DFT results

With PET-OMat-S (machine-learned potential), we obtain for the V_C× defect in a sheet of LaCI (24-atom cell, chemical potentials of the pure elements) a ΔEf of 1.3 eV. With PET-MAD-S 1.6 (machine-learned potential), we obtain for the Al_Sc× defect in cubic Laves phase ScAl₂ (Sc-rich limit, 24-atom supercell) a ΔEf of 2.7 eV. With MACE-MPA-0+D3(BJ) (machine-learned potential), we obtain for a neutral Al vacancy (next to 1 As, 2 P and 1 Sb) in Al5PAs3Sb (P1) (30-atom cell, from the pure elements) a ΔEf of 2.7 eV. Calculations on a neutral Ge-on-Si antisite (next to 4 Si) in GeSi2 (Imm2) (30-atom cell, Si-rich) with DFT (LDA) (remark: doubtful: it includes the strain energy of another functional's geometry) yield a ΔEf of 0.0 eV. Calculations on the Ga_Al× defect (site 2 of 2) in InGaAl₂O₆ (R3, no. 146) (40-atom cell, chemical potentials of the pure elements) with DFT (PBE) yield a ΔEf of 3.0 eV. Calculations on the Cᵢ× defect in ScNbSi₄ (I4/mmm, no. 139) (24-atom cell, chemical potentials of the pure elements) with DFT (PBEsol) yield a ΔEf of 1.2 eV. Calculations on the V_Si× defect (site 2 of 4) in PbSi₄C₅ (R3m, no. 160) (30-atom cell, chemical potentials of the pure elements) with DFT (PBE) yield a ΔEf of 0.9 eV. Calculations on the Niᵢ× defect in PtNi₂Cu₂Al₅ (P3m1, no. 156) (30-atom cell, chemical potentials of the pure elements) with MACE-MPA-0 (machine-learned potential) yield a ΔEf of -0.9 eV. Calculations on the V_N× defect (next to 2 Ga and 4 Sc) in Sc₄GaAl₃N₈ (Pm, no. 6) (32-atom cell, chemical potentials of the pure elements) with PET-OMat-S (machine-learned potential) yield a ΔEf of 3.1 eV. Calculations on a neutral S-on-Se antisite in a sheet of Ga2SeS (36-atom cell, from the pure elements) with PET-OMat-S+D3(BJ) (machine-learned potential) yield a ΔEf of -0.4 eV. Calculations on the Cᵢ× defect in TaNbS₃Se (P3m1, no. 156) (24-atom cell, chemical potentials of the pure elements) with rev-vdW-DF2 yield a ΔEf of 3.1 eV. Calculations on the Hᵢ× defect in GaAs (Cmc2₁, no. 36) ((101̄0) biaxial strain ε = +1%, 32-atom cell, As-rich limit) with DFT (r2SCAN) (remark: doubtful: it includes the strain energy of another functional's geometry) yield a ΔEf of 1.9 eV. With DFT (LDA), we obtain for a neutral Sb vacancy (site 1 of 2) in Ga3AsSb2 (P3m1) (24-atom cell, from the pure elements) (remark: doubtful: it includes the strain energy of another functional's geometry) a ΔEf of 2.8 eV. Calculations on the V_O× defect (5-fold site) in Ba₂CoO₄ (Pnma, no. 62) (28-atom cell, chemical potentials of the pure elements) with DFT (PBEsol) (remark: not the ground state) yield a ΔEf of 2.0 eV. With DFT (PBEsol), we obtain for the V_O× defect (next to 2 Ge and 1 Sn) in ordered Sn₀.₅Ge₀.₅O₂ (P2/c, no. 13) (24-atom cell, chemical potentials of the pure elements) a ΔEf of 3.7 eV. With DFT (PBEsol), we obtain for a neutral Si vacancy (site 2 of 2) in alpha-Si3N4 (P31c) (28-atom cell, N-rich) a ΔEf of 9.0 eV. With DFT (LDA), we obtain for the V_Pb× defect in SnPbSi₆ (R3m, no. 160) (32-atom cell, chemical potentials of the pure elements) (remark: doubtful: it includes the strain energy of another functional's geometry) a ΔEf of 2.6 eV. Calculations on the V_As× defect in CaBe₂As₂ (P3̄m1, no. 164) (45-atom cell, chemical potentials of the pure elements) with MACE-MPA-0 (machine-learned potential) yield a ΔEf of 3.5 eV. With DFT (LDA), we obtain for the Mo_Ta× defect in TaMoS₄ (P6̄m2, no. 187) (24-atom cell, chemical potentials of the pure elements) (remark: doubtful: it includes the strain energy of another functional's geometry) a ΔEf of 0.4 eV. With SevenNet-0 (machine-learned potential), we obtain for a neutral N interstitial in A15 Nb3Sn (Pm-3n) (32-atom cell, Sn-rich) a ΔEf of -0.9 eV. With DFT (PBE), we obtain for the V_Se× defect in NaLaOSe (R3m, no. 160) (28-atom cell, chemical potentials of the pure elements) a ΔEf of 3.5 eV. With DFT (PBE), we obtain for the Oᵢ× defect in Fe (I4/mmm, no. 139) (32-atom cell, chemical potentials of the pure elements) (remark: doubtful) a ΔEf of -0.2 eV. With PET-OMat-S (machine-learned potential), we obtain for a neutral Al-on-P antisite in InAlPSb (P3m1) (36-atom cell, from the pure elements) a ΔEf of 2.4 eV. Calculations on the Si_Mg× defect (6-fold site) in Mg₄SnSiO₈ (P2/m, no. 10) (28-atom cell, chemical potentials of the pure elements) with RPBE (remark: doubtful: it includes the strain energy of another functional's geometry) yield a ΔEf of 5.3 eV.